With rev-vdW-DF2, we obtain for a 6-atom Bi cluster on hydroxylated α-Al2O3(0001), with 15.3 bridging OH per nm² (unreacted with the surface) (remark: the same calculation in r2SCAN+rVV10 missed its lab check; the flat form isn't level) a relative energy of the upright or heaped isomer with respect to the flat-lying isomer of -1.42 eV.
With r2SCAN with half a core hole, we obtain for an O atom (of a hydroxyl; neighbours Ga at 1.95 Å (which has 4 O), Zn at 2.00 Å (5 O), Zn at 2.22 Å (4 O); H at 1.003 Å; 1.0 Å from the defect) at interstitial H (charge +1; as a hydroxyl; nearest metals Ga at 2.3 Å, Zn at 2.4 Å, Zn at 2.5 Å, Zn at 2.7 Å and Ga at 2.9 Å) in amorphous 1:3:2 indium-gallium-zinc oxide (remark: such values missed their lab check; a learned potential made the glass; includes a lasting rearrangement of the glass) an O K-edge onset energy relative to that of the same atom in the defect-free cell of 1.73 eV and an O K-edge XAS centroid shift vs. the same atom in the defect-free structure of 1.65 eV.
With r2SCAN-D4//ωB97X-D3(BJ), we obtain for the gas-phase dissociative ionization e⁻ + NbF5(OMe2) → NbF5⁺ + Me2O + 2 e⁻ (remark: not checked against measurements) a minimum energy thermochemically required for the reaction at 0 K of 14.17 eV.
With r²SCAN, we obtain for an O atom (bonded to 4 In; 3.61 Å from the defect) at interstitial H (charge -1; as a hydroxyl; nearest metals In at 2.4 Å, In at 2.7 Å, In at 2.8 Å, In at 2.8 Å and Zn at 3.2 Å) in amorphous In-Zn oxide (In:Zn = 5:1) (remark: not checked against measurements; a learned potential made the glass; it may ionize in a larger cell; metals trap two of the electrons, and in HSE06 such forms are almost never as stable as charge +1; includes a lasting rearrangement of the glass; without the cell's charged background, about 0.2 eV higher per unit of positive charge; with the core hole its sign may differ) an initial-state O 1s binding energy relative to the average for oxygen in the defect-free film of 0.52 eV and an initial-state contribution to the O 1s binding energy shift, referenced to the same atom with no defect present of 0.11 eV.